Simulation summary

Q: What does PBEsol on r²SCAN+rVV10 geometries give for a polar o-phase (Pca21) ZrO₂ (111) film with 6 layers of metal ions and vacuum on both sides (polar axis c, with 1 × (OH⁻ added on the positive face and H⁺ added on the negative face), doped with 1 Ti for Zr per 46 Å² cell, dopants in the outermost cation layer at the polarization's negative face) (remark: not checked against measurements)?
A: The solution energy with chemical potentials set by rutile TiO₂ and m-ZrO₂ is 0.160 eV per Ti.